Computed values

With HSE06, we obtain for Fe$_\text{i}$ in 4H-SiC (4H polytype, charge state +2) a distance from Fe to Si (the 3 nearest Si) of 2.10 Å, a stretching force constant between Fe and Si (the 3 nearest Si) of 13.5 eV/Å², a distance from Fe to C (the 3 nearest C) of 2.11 Å, a stretching force constant between Fe and C (the 3 nearest C) of 6.3 eV/Å², a distance from Fe to C (the 4th to 6th nearest C) of 2.17 Å and a stretching force constant between Fe and C (the 4th to 6th nearest C) of 4.1 eV/Å².